Simulation summary

| Crystal | System | Method | Remark | Result |
|---|---|---|---|---|
| OH-terminated β-Ga2O3(010) with 5.8 terminal OH/nm² plus 5.8 bridging OH/nm² | reaction O-H* + GaBr3 → O-GaBr2* + HBr (first ligand exchange), periodic surface cell, 1.37 nm² | RPBE//r2SCAN+rVV10 | r2SCAN+rVV10 missed its lab check on barriers; a lower path may exist; the saddle may be that of another motion | activation barrier (largest rise from a minimum to a saddle) 0.75 eV; transition-state energy (relative to the separated reactants) 0.32 eV; reverse barrier (from an intermediate) 0.76 eV |
| bare anatase TiO2(001) surface | etch step *TiF3 + HF(g) → *TiF3-F + H (on 1 OH) (HF splitting its H-F bond; once the site has reacted with 3 HF), 1.28 nm^2 surface supercell | r2SCAN+rVV10 | not checked against measurements; the surface is metastable, as it has a lower form | activation barrier (from the adsorbed state) 0.21 eV; transition-state energy (relative to the separated reactants) -0.52 eV; reverse barrier 0.31 eV |
| hydroxylated h-La2O3(0001) with 10.0 OH/nm² | reaction O-AlMeCl* + H2O → O-AlCl(OH)* + CH4 (co-reactant's ligand exchange; following O-H* + AlMe2Cl → O-AlMeCl* + CH4; the grafted Al is bonded to one O and one OH of the surface), periodic surface cell, 1.20 nm² | rev-vdW-DF2//r2SCAN+rVV10 | r2SCAN+rVV10 missed its lab check on barriers; a higher saddle may lie on the way; the barrier may be largely the molecule's release from another site; the saddle covers only a later part of the step | activation barrier (from the adsorbed state) 1.16 eV; transition-state energy (relative to the separated reactants) 0.37 eV |
| clean GaP(110) surface | reaction Bi(CH3)3(g) → Bi(CH3)2* + CH3* (dissociative adsorption; Bi(CH3)2 goes to the P atom and CH3 to the Ga atom) at two bonded surface atoms (bare Ga and bare P), slab area 1.25 nm² per cell | rev-vdW-DF2//r2SCAN+rVV10 | r2SCAN+rVV10 missed its lab check on barriers | activation barrier (from the adsorbed state) 1.07 eV; transition-state energy (relative to the separated reactants) 0.23 eV; reverse barrier 1.71 eV |
| amorphous Si2N2O with 1.7 × 10¹⁴ NH2/cm², 3.4 × 10¹⁴ OH/cm² and 3.4 × 10¹⁴ NH/cm² | etch step (*N)(*O)2Si(NH2) + HF(g) + H2O(g) → (*O)2SiF(NH2) + *NH + H2O(g) (HF breaking the Si-N back bond, with H2O as the proton's relay), reacting Si: initial d(Si-O) = 1.63, 1.64 Å, d(Si-N) = 1.71, 1.72 Å, 1.72 Å bond broken, 1.18 nm² supercell | r2SCAN+rVV10 | this method missed its lab check on barriers; a higher saddle may lie on the way; its edge-sharing tetrahedra may be unusually reactive; one patch of a glass that a learned potential made; one site of one small amorphous model; the surface is metastable, as it has a lower form | activation barrier (from the adsorbed state) 1.32 eV; transition-state energy (relative to the separated reactants) -0.40 eV; reverse barrier (from an intermediate) 1.02 eV |
| otherwise uncovered (110) surface of InP | reaction AsH2C(CH3)3(g) + CH3* → AsHC(CH3)3* + CH4(g) (exchange with a surface group; the molecule's H atom bonds to the surface group's C atom, and the rest of the molecule stays on the surface) at a surface In atom, neighbouring P capped by H, 1.47 nm² simulation cell | r2SCAN+rVV10 | not checked against measurements | activation barrier (from the adsorbed state) 1.03 eV; transition-state energy (relative to the separated reactants) -0.05 eV; reverse barrier (from the adsorbed products) 1.34 eV |
| β-Si3N4(0001) surface terminated with 6.0 F and 6.0 NH per nm² | ligand transfer F* + In(CH3)3 → CH3* + InF(CH3)2, which hands CH3 to a top Si atom (originally bonded to 3 N and 1 F), 1.50 nm^2 surface supercell | rev-vdW-DF2//r2SCAN+rVV10 | r2SCAN+rVV10 missed its lab check on barriers; a higher saddle may lie on the way | activation barrier (from the adsorbed state) 1.76 eV; transition-state energy (relative to the separated reactants) 1.30 eV; reverse barrier (from the adsorbed products) 1.65 eV; overall barrier (largest rise from any state to a later one, desorption included) 1.76 eV |
| amorphous SiO2 with a free OH coverage of 1.4 per nm² | ligand transfer O* + TaF5 → O-TaF4* + F*, which hands F to a top Si atom (originally bonded to 4 O), 1.45 nm^2 surface supercell | ωB97M-V//r2SCAN+rVV10 | not checked against measurements; a higher saddle may lie on the way; a lower path may exist; one patch of a glass that a learned potential made; the barrier may be largely the molecule's release from another site; the site is in a strained three-membered ring; the surface is metastable, as it has a lower form | activation barrier (from the adsorbed state) 1.11 eV; transition-state energy (relative to the separated reactants) -0.25 eV; overall barrier (largest rise from any state to a later one) 1.11 eV |
| Si(110), with one H on each top Si atom | etch step I2(g) → I (on a further Si) + I (on a further Si), with the surface's Si-Si parted, and Si-H formed (the first reaction of I2 near the Si-Si back bond of (*Si)(*SiH)2SiI), 1.25 nm² cell | rev-vdW-DF2//r2SCAN+rVV10 | r2SCAN+rVV10 missed its lab check on barriers; a lower path may exist; another bond may react more easily | activation barrier (from the adsorbed state) 1.31 eV; transition-state energy (relative to the separated reactants) 0.81 eV; reverse barrier 0.13 eV |
| clean Ge(001) 2×1 | reaction SiH3Cl(g) → SiH2Cl* + H* (dissociative adsorption; SiH2Cl goes to the Sn atom and H to the Ge atom) at neighbouring atoms of two dimers in one row (bare Ge and bare Sn), periodic surface cell, 2.56 nm² | rev-vdW-DF2//r2SCAN+rVV10 | r2SCAN+rVV10 missed its lab check on barriers | activation barrier (from the adsorbed state) 0.66 eV; transition-state energy (relative to the separated reactants) 0.33 eV; reverse barrier 0.98 eV; overall barrier (largest rise from any state to a later one) 0.66 eV |
| otherwise clean GaN(10-10) slab with a single In atom in the nearest like top site that has no bond to the site | reaction NH3(g) + CH3* → NH2* + CH4(g) (exchange with a surface group; the molecule's H atom bonds to the surface group's C atom, and the rest of the molecule stays on the surface) at a surface Ga atom, neighbouring N capped by H, 1.32 nm² simulation cell | rev-vdW-DF2//r2SCAN+rVV10 | not checked against measurements; a higher saddle may lie on the way; the barrier may be largely the molecule's release from another site; the saddle may be that of another motion | activation barrier (from the adsorbed state) 1.44 eV; transition-state energy (relative to the separated reactants) -0.06 eV; reverse barrier (from an intermediate) 1.31 eV |
| Na2Si2O5 glass | reaction Na-O + NH3 → Na-NH2 + H-O of one molecule with one Na-O bond, at the bond site of the lowest-energy saddle point identified | rev-vdW-DF2 on r2SCAN+rVV10 geometries | barely checked against measurements; a learned potential made the glass; probably about 0.2 eV too low, to judge by coupled cluster on molecules; the search is unsure in glasses with a metal | activation barrier (from the molecule's lowest state beside the bond) 1.06 eV |